Calculated properties

Q: What does DD-PBE0 on HSE06 geometries give for a substitutional molybdenum impurity (MoSi) in diamond cubic Si (charge -1, spin 1/2, about D2d symmetry, nucleus: Si with 4 Si at 2.35 to 2.36 Å, 4.51 Å from the atom with the most spin, mean of 8 alike)?
A: The net spin on the atom (in its Voronoi cell) is 0.000 electrons.

Q: What does HSE06 on r2SCAN geometries give for an O atom (bonded to 1 In, 1 Ga and 1 Zn; 3.92 Å from the defect) (the higher in coupling of 2 such) at interstitial H (charge +1; as a hydroxyl; nearest metals Zn at 2.5 Å, Ga at 2.6 Å, Zn at 2.6 Å, In at 2.6 Å and In at 2.8 Å) in amorphous InGaZnO₄ with a low mass density of 4.75 g cm⁻³ (remark: such values missed their lab check; a learned potential made the glass)?
A: The quadrupole coupling C_Q of ¹⁷O is 4.45 MHz.

Q: What does ωB97M-V//ωB97X-D3(BJ) give for the gas-phase ion-pair formation e⁻ + BF3(PMe3) → BF2(PMe3)⁺ + F⁻ + e⁻ (remark: not checked against measurements)?
A: The thermochemical threshold energy at 0 K is 8.42 eV.

Q: What does r2SCAN+rVV10 give for a surface F atom (bonded to Hf; 0.5 Å below the adsorbate-free surface's top heavy atom) beside intact adsorbed MoO2Cl2 on fluorinated monoclinic HfO₂(1̄11) surface (18.3 F/nm²) (coverage 0.76 per nm²) (remark: the surface is metastable, as it has a lower form; a bond of the surface opens)?
A: The bond length F-Hf is 1.92 Å.

Q: What does r2SCAN+rVV10 give for the reaction Ru(cymene)(chd·H)* + H2 → RuH(cymene)(chd·H)* + H* (with that H on an atom that held the fragment) on methylated amorphous SiO2 (a model of SiOCH), with 2.8 Si-CH3 and 1.4 OH per nm², carrying the product of O-H* + Ru(cymene)(chd) → O-Ru(cymene)(chd·H)* (1.45 nm² cell) (remark: one patch of a glass that a learned potential made; the slab may have a lower form)?
A: The H-O distance at the transition state (a bond that the reaction forms) is 1.78 Å, the Ru-H distance at the transition state (a bond that the reaction forms) is 2.20 Å, the H-H distance at the transition state (a bond that the reaction breaks) is 0.78 Å and the lower bound on the transition state's imaginary frequency is 357 cm-1.

Task: estimate the r2SCAN+rVV10 on rescaled rev-vdW-DF2 geometries result for Sc in place of one Co atom 0.7 Å below the Si-terminated CoSi2(111) surface (Sc relaxes off the site) (remark: the same calculation in rev-vdW-DF2 missed its lab check on pure metals; the thin clean slab is slightly more stable with its upper planes slid; metastable, as a structure with a displaced host atom lies lower).
Answer: substitution energy (Sc taken from solid Sc, Co returned to ferromagnetic solid Co) 0.59 eV

Q: What does r2SCAN-D4//PBE0-D3(BJ) give for the gas-phase reaction Hf(OMe)3(OiPr) → Hf(OH)(OMe)3 + propene (remark: not checked against measurements)?
A: The activation enthalpy at 298 K (one step) is 243.9 kJ/mol.

Q: What does harmonic transition-state theory on RPBE//rev-vdW-DF2 give for the dissociation of adsorbed NH₂ into adsorbed NH and H on Rh(111)?
A: The log10 of the forward rate constant in s⁻¹ (200 °C) is 4.0, the log10 of the forward rate constant in s⁻¹ (300 °C) is 5.7, the log10 of the forward rate constant in s⁻¹ (400 °C) is 6.8 and the log10 of the backward rate constant in s⁻¹ (300 °C, per site at unit coverages) is 3.0.

Task: estimate the harmonic transition-state theory on RPBE//rev-vdW-DF2 result for the reaction H2O* + O* → 2 OH* on Ru(0001) precovered with 9.8 CO per nm² (1.02 nm² cell).
Answer: log10 of the forward rate constant in s⁻¹ (200 °C, per site at unit coverages) 6.6, log10 of the forward rate constant in s⁻¹ (300 °C, per site at unit coverages) 7.7, log10 of the forward rate constant in s⁻¹ (400 °C, per site at unit coverages) 8.4 and log10 of the backward rate constant in s⁻¹ (300 °C, per site at unit coverages) 9.2

Task: estimate the r2SCAN+rVV10 result for polar orthorhombic (Pca21) ZrO2 with Si on 3.12% of the cation sites and uncompensated vacancies on 3.12% of the O sites (stress-free, one quasi-random Zr31SiO62 cell, single domain, axis 1 the long one and 3 along the polarization as counted from fluorite).
Answer: clamped-ion piezoelectric constant e33 0.61 C/m², internal-strain part of the piezoelectric constant e33 -2.62 C/m² and clamped-ion elastic constant C33 414 GPa

Q: What does PBEsol (partly with r2SCAN force constants) + T-matrix and Boltzmann transport give for nitrogen on the oxygen site (NO) in rock-salt MgO (charge +1, 2 unpaired electrons, no free-carrier scattering, 1e20 defects/cm³) (remark: the same calculation in r2SCAN missed its lab check on dopants that give free carriers; the defect's scattering is probably a little low; leaves out scattering by the defect's spin or reorientation; sensitive to a small gap between the defect's levels)?
A: The lattice thermal conductivity at 200 K is 48.2 W/(m K), the lattice thermal conductivity at 400 K is 28.7 W/(m K) and the lattice thermal conductivity at 600 K is 19.5 W/(m K).

Task: estimate the ωB97M-V//ωB97X-D3(BJ) result for gaseous Mo(CO)3(NH3) (name: amminetricarbonylmolybdenum) (remark: not checked against measurements; far from the other functionals).
Answer: adiabatic ionization energy 6.90 eV

Q: What does PBE0-D3(BJ) give for the gas-phase reaction TiCl(OiPr)3 → TiCl(OiPr)2 + OiPr (remark: not checked against measurements)?
A: The bond dissociation enthalpy at 298 K is 387.9 kJ/mol and the reaction entropy at 298 K and 1 bar is 195 J/(mol K).

Q: What does ωB97M-V/SMD//B3LYP-D4 give for the aqueous cleavage of the Ga-O bond of Ga(OH)2(H2O)-OSn(OH)3 (a cluster model of an oxide of In, Ga, Zn or Sn, such as IGZO or ITO) by water (3 further explicit waters, in pure water, hydrolysis) (remark: this method missed its lab check; the metal has fewer neighbors than in many solids, so may react far more easily than its film; the metal may hold too few waters; ωB97M-V's barriers on metals are below measured ones; forms with a further bridge, which can be much lower, were left out)?
A: The Gibbs energy barrier at 25 °C (largest rise from the reactants or any minimum reached first) is 28.7 kJ/mol and the log10 of the Eyring rate per bond in s⁻¹ (25 °C, in pure water) is 7.8.

Task: estimate the r2SCAN+rVV10 result for chromium-doped Hf₀.₅Zr₀.₅O₂, antipolar orthorhombic phase (Pbca), 6.25% of cation sites doped, 1.56% of oxygen sites vacant as compensation (stress-free, one quasi-random Hf15Zr15Cr2O63 cell).
Answer: mean Bader charge of Cr 1.88 e, mean Bader charge of Hf 2.73 e, mean Bader charge of Zr 2.68 e and mean Bader charge of O -1.35 e

Task: estimate the HSE06+rVV10 on r2SCAN+rVV10 geometries result for isolated Na atom on substrate-free single-layer h-BN with a 21.8° misorientation tilt boundary of pentagons and heptagons having homonuclear B-B bonds (remark: not checked against measurements).
Answer: barrier to pass through the sheet from where it lands (from above) 6.12 eV and barrier to pass through the sheet from where it lands (from below) 6.00 eV

Task: estimate the PBE0-D3(BJ)/SMD//B3LYP-D4 result for the wet-etch step in which aqueous F⁻ breaks the Si-C bond of the SiC or SiCO model cluster Si(OH)₃-CH₂SiH₃ (1 further explicit water, etchant at 1 mol/L, associative path) (remark: this method missed its lab check; B3LYP-D4 and ωB97M-V disagree, so the saddle may be misplaced; with so few waters the separated reactants lie too high, so the etchant seems too reactive).
Answer: Gibbs energy barrier at 25 °C (largest rise from the reactants or any minimum reached first) 107.7 kJ/mol and log10 of the Eyring rate per bond in s⁻¹ (25 °C, 1 mol/L of etchant) -6.1

Task: estimate the binary-encounter-Bethe (BEB) theory on Hartree-Fock orbitals with an ωB97M-V threshold result for gaseous triaz (name: the neutral radical of the 1,3-diisopropyltriazenido ligand) (remark: not checked against measurements).
Answer: electron energy at the peak of the ionization cross section 80 eV

Q: What does ωB97M-V//ωB97X-D3(BJ) give for the reaction SnH₃I(g) → SnH₃(g) + I(g) (remark: not checked against measurements)?
A: The bond dissociation energy at 0 K is 2.69 eV.

Task: estimate the B2GP-PLYP-D3(BJ)//ωB97X-D3(BJ) result for ZrCl(NH₂)⁺ formation from gas-phase ZrCl₂(NH₂) (e⁻ + ZrCl₂(NH₂) → ZrCl(NH₂)⁺ + Cl + 2e⁻) (remark: not checked against measurements).
Answer: thermochemical threshold energy at 0 K 12.00 eV

Q: What does r2SCAN give for an In atom (bonded to 6 O at 2.11 to 2.27 Å) in amorphous In-Ga-Zn-O (In:Ga:Zn = 1:1:4) (defect-free, quenched sample 4) (remark: such values missed their lab check, which had only other elements; a learned potential made the glass)?
A: The quadrupole coupling C_Q of ¹¹⁵In is 113 MHz and the field-gradient asymmetry η is 0.73.

Task: estimate the optB88-vdW//rev-vdW-DF2 result for the reaction CH2OH* → HCHO* + H* on Ni/Si-terminated NiSi(010) (axes b < a < c) (remark: the same calculation in rev-vdW-DF2 missed its lab check).
Answer: activation barrier from the adsorbed reactant 0.35 eV

Task: estimate the rev-vdW-DF2 on r2SCAN+rVV10 geometries result for one Sc atom on free-standing monolayer h-BN with a single B vacancy (remark: not checked against measurements; leaving the opening costs more).
Answer: barrier to pass through the sheet from where it lands 2.17 eV

Q: What does LAK on r2SCAN geometries give for SnO₂ (P42/mnm) doped on the Sn site at an atomic ratio Mo/(Mo + Sn) = 2.08% (5.7×10²⁰ cm⁻³) (periodic array of neutral dopants, at the undoped r2SCAN lattice, no spin-orbit coupling) (remark: not checked against measurements)?
A: The computed band gap of the undoped host is 2.185 eV.